compound; symmetry; system; theory; surface energy [J/m²]
LiYTe₂; P3̄m1, trigonal; (101̄2) face; r2SCAN+rVV10; 0.50